DFT results

| Formula | Symmetry | Method | Reflectance at 450 nm [%] | Reflectance at 550 nm [%] | Reflectance at 633 nm [%] | Reflectance at 650 nm [%] |
|---|---|---|---|---|---|---|
| Ti3TaCo4 | R-3m | DFT (r2SCAN) | 51 | 48 | 47 | 47 |
| Ga6AuY | P4/mmm | DFT (r2SCAN) | 64 | 61 | 63 | 63 |
| MnZrC | P-62m | DFT (r2SCAN) | 46 | 55 | 54 | 53 |
| Pd5Fe | P-62m | DFT (r2SCAN) | 63 | 64 | 66 | 66 |
| AuCoNb2 | P4/mmm | DFT (r2SCAN) | 57 | 57 | 60 | 60 |
| Cu2Ba2AsP | P-6m2 | DFT (r2SCAN) | 38 | 42 | 43 | 42 |
| PdNiNb | Pmmn | DFT (r2SCAN) | 55 | 54 | 56 | 56 |
| InPd9Sb2 | P4/mmm | DFT (r2SCAN) | 64 | 65 | 66 | 66 |
| Ir6Zr5Sc | C2/m | DFT (r2SCAN) | 45 | 54 | 57 | 58 |
| IrCoTiSc | F-43m | DFT (r2SCAN) | 53 | 54 | 50 | 50 |
| Ga2AuNi2 | P4/mbm | DFT (r2SCAN) | 51 | 55 | 55 | 56 |
| Ru2ScSi | P4/mmm | DFT (r2SCAN) | 43 | 42 | 40 | 40 |
| FeMn | P4/mmm | DFT (r2SCAN) | 59 | 57 | 57 | 57 |
| Ni4TmAs2 | P4_2/mnm | DFT (r2SCAN) | 44 | 47 | 52 | 53 |
| Al2GaIr2NiZr3 | Amm2 | DFT (r2SCAN) | 51 | 55 | 54 | 54 |
| CoUGe | P6_3/mmc | DFT (r2SCAN) | 50 | 54 | 55 | 55 |
| PtScSi | P-6m2 | DFT (r2SCAN) | 52 | 49 | 49 | 49 |
| AgGe4Te5 | I4/mmm | r2SCAN+rVV10 | 77 | 74 | 77 | 77 |
| Sc2Pd4In3 | P-3m1 | DFT (r2SCAN) | 40 | 42 | 49 | 52 |
| Nb2BAs | P6_3/mmc | DFT (r2SCAN) | 46 | 44 | 48 | 49 |
| Zr3Ni3Ga8 | C2/m | DFT (r2SCAN) | 51 | 53 | 53 | 53 |
| SrMgZn10 | Pmmm | DFT (r2SCAN) | 72 | 69 | 66 | 66 |
| BiSn3Zn4Ba2 | P-4m2 | DFT (r2SCAN) | 58 | 58 | 54 | 53 |
| GaAu4Hf | Cmmm | DFT (r2SCAN) | 54 | 52 | 49 | 49 |